NbAsBr [P3m1] by LDA -> density of states N(E) averaged over approximately E_F ± 0.2 eV 0.717 states/eV per atom, average v_F 3.619 10⁵ m/s